Simulation summary

trigonal Ta2Na2SeS3 (space group P3m1) / GGA-PBEsol / bulk modulus B 82 GPa
RbNiPF6 (space group P3) / GGA-PBEsol / bulk modulus B 8 GPa
SrAuGe3 (space group I4mm) / PET-OMAD-S (machine-learned potential) / bulk modulus B 70 GPa
tetragonal vanadium tantalum niobium carbide VTa2NbC4 (space group P4/mmm) / GGA-PBEsol / bulk modulus B 328 GPa
rhombohedral Sc2Co3Ir intermetallic (space group R-3m) / SevenNet-l3i5 (machine-learned potential) / bulk modulus B 156 GPa
tetragonal PdCuZn intermetallic (space group I4mm) / GGA-PBEsol / bulk modulus B 162 GPa
tetragonal TaRh intermetallic (space group P4/nmm) / PET-OMAD-S (machine-learned potential) / bulk modulus B 218 GPa
orthorhombic lithium aluminum tantalum oxide LiAl2TaO6 (space group Pnnm) / MACE-MPA-0 (machine-learned potential) / bulk modulus B 167 GPa
ZrPtAl (space group P63/mmc) / EAM (force field) / bulk modulus B 127 GPa
tetragonal yttrium nickel germanide YNiGe (space group P4/nmm) / MACE-MPA-0 (machine-learned potential) / bulk modulus B 93 GPa
BaSrTiNbO6 (space group F-43m) / GGA-PBEsol / bulk modulus B 183 GPa
rhombohedral RhPt2Al4 intermetallic (space group R-3m) / SevenNet-l3i5 (machine-learned potential) / bulk modulus B 163 GPa
rhombohedral Al2In3P2Sb3 (space group R3m) / GGA-PBEsol / bulk modulus B 55 GPa
rhombohedral zinc scandium oxide ZnSc2O (space group R3m) / SevenNet-l3i5 (machine-learned potential) / bulk modulus B 141 GPa
Ba9TeSe2 (space group C2/m) / r²SCAN / bulk modulus B 13 GPa
monoclinic francium rubidium potassium hydride FrRbKH3 (space group C2/m) / PET-MAD-S 1.6 (machine-learned potential) / bulk modulus B 14 GPa